With r²SCAN+rVV10, we obtain for barium-doped tetragonal Hf0.5Zr0.5O2 (space group P42/nmc) with Ba on 3.12% of its cation sites and compensating vacancies on 1.56% of its O sites (Zr16Hf15BaO63 SQS supercell, one configuration, matched to the polar phase's (111) plane at -2% biaxial strain, own lowest-energy orientation) (remark: the tetragonal cell is distorted, and is tetragonal only on average) a Q_Bader(Ba), mean of 1.53 e, a Q_Bader(Hf), mean of 2.72 e, a Q_Bader(Zr), mean of 2.69 e and a Q_Bader(O), mean of -1.36 e. With r²SCAN+rVV10, we obtain for monoclinic (P21/c) HfO2 with Ba on 3.12% of the cation sites and compensating vacancies on 1.56% of the O sites (clamped to the polar phase's (001) plane at -1% biaxial strain, in its own lowest orientation, one quasi-random Hf31BaO63 cell) a Q_Bader(Ba), mean of 1.53 e, a Q_Bader(Hf), mean of 2.71 e and a Q_Bader(O), mean of -1.36 e. With r²SCAN+rVV10, we obtain for barium-doped tetragonal HfO2 (space group P42/nmc) with Ba on 9.38% of its cation sites and compensating vacancies on 4.69% of its O sites (0 GPa, Hf29Ba3O61 quasirandom supercell, single configuration) (remark: the tetragonal cell is distorted, and is tetragonal only on average) a Q_Bader(Ba), mean of 1.54 e, a Q_Bader(Hf), mean of 2.72 e and a Q_Bader(O), mean of -1.37 e.